Simulation summary

We ran transition-state theory on ωB97M-V//r2SCAN+rVV10 on the reaction O-[C3H9Si]* + RuCpEt(CO)2 → O-Ru(C5H5)(CO)2* + [C3H9Si]Et (RuCpEt(CO)2 = dicarbonyl(cyclopentadienyl)(ethyl)ruthenium) at a full inhibitor layer of (dimethylamino)trimethylsilane (bound by SiMe3(NMe2) + H* → SiC3H9* + C2H7N; 2.8 per nm²) on a-SiO2 with an OH site density of 4.1 sites/nm² (1.45 nm² supercell, gas pressure 10 Pa) (remark: not checked against measurements; from a constrained structure, not a true saddle; one patch of a glass that a learned potential made; the final products' energy is unknown; the slab has a lower form; with estimated vibrations) and found that its log10 of the site-normalised net rate (s⁻¹) at 150 °C, parallel reactions not considered is -38.9, its log10 of the site-normalised net rate (s⁻¹) at 250 °C, parallel reactions not considered is -31.7 and its log10 of the site-normalised net rate (s⁻¹) at 350 °C, parallel reactions not considered is -26.8.
We ran transition-state theory on HSE06-D3(BJ)//r2SCAN+rVV10 on the reaction N-H* + MoCl5 → N-MoCl4* + HCl on amorphous Si3N4 with 4.3 NH2 and 4.3 NH per nm² (1.16 nm² cell, gas at 10 Pa) (remark: r2SCAN+rVV10 missed its lab check on sticking probabilities; includes a surface proton's move; its edge-sharing tetrahedra may be unusually reactive; one patch of a glass that a learned potential made; the adsorbed by-product has given its proton to another atom; the slab has a lower form) and found that its log10 of the site-normalised net rate (s⁻¹) at 150 °C, parallel reactions not considered is -5.7, its log10 of the site-normalised net rate (s⁻¹) at 250 °C, parallel reactions not considered is -2.2, its log10 of the site-normalised net rate (s⁻¹) at 350 °C, parallel reactions not considered is 0.2 and its log10 of the site-normalised net rate (s⁻¹) at 450 °C, parallel reactions not considered is 1.8.